Computed values

Compound  Space group  Functional  Result
Nb3VMn4  #123  r2SCAN  nearest-neighbour V–Mn distance 2.60 Å; nearest-neighbour Nb–Mn distance 2.63 Å
CsPuIrO6  C2/m  r2SCAN+U  nearest-neighbour Ir–O distance 1.89 Å; nearest-neighbour Pu–O distance 1.91 Å; nearest-neighbour Cs–O distance 3.24 Å
Ba2PaWO6  Fm-3m  r2SCAN+U  nearest-neighbour W–O distance 2.11 Å; nearest-neighbour Pa–O distance 2.17 Å; nearest-neighbour Ba–O distance 3.03 Å
Sc2MgB6  #191  r2SCAN  shortest B–B bond length 1.78 Å; nearest-neighbour Sc–B distance 2.51 Å; nearest-neighbour Mg–B distance 2.52 Å
Fr2Al2Sb3  #12  r2SCAN+rVV10  nearest-neighbour Al–Sb distance 2.71 Å; nearest-neighbour Fr–Sb distance 3.74 Å
EuBe2(BO3)2  #70  r2SCAN  nearest-neighbour B–O distance 1.37 Å; nearest-neighbour Be–O distance 1.60 Å; nearest-neighbour Eu–O distance 2.70 Å
ordered ZrBr1.5Cl1.5  #189  r2SCAN+rVV10  nearest-neighbour Zr–Cl distance 2.53 Å; nearest-neighbour Zr–Br distance 2.71 Å
RbLi2AsS4  #121  r2SCAN  nearest-neighbour As–S distance 2.18 Å; nearest-neighbour Li–S distance 2.58 Å; nearest-neighbour Rb–S distance 3.21 Å
YScPt2Sb2  #6  r2SCAN  nearest-neighbour Sc–Pt distance 2.71 Å; nearest-neighbour Pt–Sb distance 2.72 Å; nearest-neighbour Y–Pt distance 2.81 Å
K3AgU3S8  #166  r2SCAN+rVV10  nearest-neighbour U–S distance 2.69 Å; nearest-neighbour Ag–S distance 2.84 Å; nearest-neighbour K–S distance 3.14 Å
TiCuIn  #63  r2SCAN  nearest-neighbour Cu–In distance 2.65 Å; nearest-neighbour Ti–Cu distance 2.68 Å
C20H26N10O14  #2  r2SCAN+rVV10  nearest-neighbour H–N distance 1.02 Å; nearest-neighbour C–H distance 1.08 Å; nearest-neighbour O–N distance 1.22 Å; nearest-neighbour C–O distance 1.24 Å; shortest C–C bond length 1.37 Å
CaAg6Sn2  #123  r2SCAN  nearest-neighbour Ag–Sn distance 2.76 Å; shortest Ag–Ag bond length 2.85 Å; nearest-neighbour Ca–Sn distance 3.52 Å
K2CoO3  #63  r2SCAN+U  nearest-neighbour Co–O distance 1.78 Å; nearest-neighbour K–O distance 2.69 Å
Ti3AgZn4  #47  r2SCAN  nearest-neighbour Ag–Zn distance 2.68 Å; nearest-neighbour Ti–Zn distance 2.68 Å
Gd2GeB2O8  #60  r2SCAN  nearest-neighbour B–O distance 1.44 Å; nearest-neighbour Ge–O distance 1.73 Å; nearest-neighbour Gd–O distance 2.28 Å